Computed values

Sn₂PtNi (P-3m1) by LDA => density of states within about 0.2 eV of the Fermi energy 0.419 states/eV per atom, mean Fermi speed 8.407 10⁵ m/s
BiCdAg (C2/m), at the lattice parameters of AgZnBi by N12 (remark: doubtful) => density of states within about 0.2 eV of the Fermi energy 0.240 states/eV per atom